First-principles data

Q: What does SOGGA11 give for a neutral Si-on-Ge antisite (Si_Ge) (next to 2 Ge and 2 Si) in monoclinic Ge5Si9C2 in Pm, monoclinic (32-atom supercell, referenced to the pure elements) (remark: doubtful: it includes the strain energy of another functional's geometry)?
A: The E_f is -0.13 eV.

Task: estimate the r²SCAN result for a neutral Pt-on-Ga antisite (8-fold site) in Sr2MgPt4Ga3 in P-4m2 (40-atom cell, from the pure elements).
Answer: E_f 0.34 eV

Q: What does LDA give for a neutral vacancy on the Hf sublattice (V_Hf) (site 2 of 3) in rhombohedral Hf5Sc3N8 in R-3m, rhombohedral (32-atom supercell, referenced to the pure elements) (remark: doubtful: it includes the strain energy of another functional's geometry)?
A: The E_f is 4.13 eV.

Q: What does HSE06 give for a neutral Nb-on-Ga antisite (Nb_Ga) in tetragonal NbGaBa2O6 in P4/mmm, tetragonal (40-atom supercell, referenced to the pure elements) (remark: doubtful: it includes the strain energy of another functional's geometry)?
A: The E_f is -2.21 eV.

Q: What does SevenNet-0 (machine-learned potential) give for a neutral Ru vacancy in Sr2RuGa3 in P63/mmc (36-atom cell, from the pure elements)?
A: The E_f is 0.93 eV.

Q: What does SevenNet-l3i5 (machine-learned potential) give for a neutral Ca vacancy in Ca2MgZnBi4 in I-4m2 (32-atom cell, from the pure elements)?
A: The E_f is 1.95 eV.

Task: estimate the HSE06 result for a neutral Ge vacancy in Si2GeSn in I212121 (32-atom cell, from the pure elements) (remark: doubtful: it includes the strain energy of another functional's geometry).
Answer: E_f 3.01 eV

Task: estimate the vdW-DF2 result for a neutral As vacancy (site 6 of 6) in InGa3Al2As6 in P1 (24-atom cell, from the pure elements) (remark: doubtful: it includes the strain energy of another functional's geometry).
Answer: E_f 2.49 eV

Task: estimate the MACE-MPA-0 (machine-learned potential) result for a neutral Sc-on-Pd antisite (Sc_Pd) in rhombohedral GaAgPd2Sc4 in R-3m, rhombohedral (32-atom supercell, referenced to the pure elements).
Answer: E_f 2.00 eV

Task: estimate the SevenNet-0 (machine-learned potential) result for a neutral Ir-on-Sc antisite (Ir_Sc) in C15 Ir2Sc (in the iridium-rich limit, using a cell of 24 atoms).
Answer: E_f 1.01 eV

Q: What does MS-PBEl give for a neutral interstitial O atom (O_i) in cubic Rh7Ta in Fm-3m, cubic (in the rhodium-rich limit, using a cell of 32 atoms) (remark: doubtful: it includes the strain energy of another functional's geometry)?
A: The E_f is 0.94 eV.

Q: What does HSE06 give for the neutral P self-interstitial (P_i) in α-SrGeP2O8 (48-atom supercell, referenced to the pure elements)?
A: The E_f is 4.35 eV.

Task: estimate the MACE-MPA-0 (machine-learned potential) result for a neutral vacancy on the Al sublattice (V_Al) in L21 AlFe2Ti (32-atom supercell, referenced to the pure elements).
Answer: E_f 4.29 eV

Q: What does HSE06 give for a neutral Ba vacancy in BaCa3Se4 in P4/mmm (32-atom cell, from the pure elements)?
A: The E_f is 7.54 eV.

Q: What does PET-MAD-S 1.6 (machine-learned potential) give for a neutral vacancy on the Ge sublattice (V_Ge) (site 3 of 8) in monoclinic Sn5Ge8C in Cm, monoclinic (42-atom supercell, referenced to the pure elements)?
A: The E_f is 1.19 eV.

Q: What does MS1 give for a neutral Hf vacancy (site 1 of 2) in Hf4InTe8 in R-3m (26-atom cell, from the pure elements) (remark: doubtful: it includes the strain energy of another functional's geometry)?
A: The E_f is 2.27 eV.

Q: What does N12 give for a neutral vacancy on the Ni sublattice (V_Ni) (site 1 of 3) in monoclinic Ni3PdN in C2/m, monoclinic (30-atom supercell, referenced to the pure elements) (remark: doubtful: it includes the strain energy of another functional's geometry)?
A: The E_f is 1.26 eV.

Q: What does optB88-vdW give for a neutral vacancy on the Ge sublattice (V_Ge) in monoclinic SnCa2GeSe4 in P2/m, monoclinic (32-atom supercell, referenced to the pure elements)?
A: The E_f is 1.68 eV.

Task: estimate the GGA-PBEsol result for a neutral S-on-Te antisite (S_Te) (site 4 of 6) in rhombohedral Cd8SSeTe6 in R3m, rhombohedral (48-atom supercell, referenced to the pure elements).
Answer: E_f -0.41 eV

Q: What does r²SCAN give for a neutral vacancy on the Ge sublattice (V_Ge) in trigonal Ti3Zr3Ge2Si in P31m, trigonal (27-atom supercell, referenced to the pure elements)?
A: The E_f is 4.33 eV.

Q: What does LDA give for a neutral Ge vacancy (next to 1 Ge and 3 Si) in Sn3Ge3Si4 in Cm (30-atom cell, from the pure elements) (remark: doubtful: it includes the strain energy of another functional's geometry)?
A: The E_f is 1.95 eV.

Task: estimate the PET-OMat-S (machine-learned potential) result for a neutral vacancy on the Au sublattice (V_Au) (site 2 of 5) in tetragonal Au14MnMg in P4/mmm, tetragonal (32-atom supercell, referenced to the pure elements).
Answer: E_f 0.24 eV

Task: estimate the r²SCAN result for a neutral Bi-on-V antisite in V2Pd9Bi in P4/mmm (24-atom cell, from the pure elements) (remark: doubtful: it includes the strain energy of another functional's geometry).
Answer: E_f 0.54 eV

Task: estimate the HSE06 result for a neutral vacancy on the W sublattice (V_W) (4-fold site) in tetragonal W3B2 in P4/mbm, tetragonal (in the tungsten-rich limit, using a cell of 30 atoms) (remark: doubtful: it includes the strain energy of another functional's geometry).
Answer: E_f 1.07 eV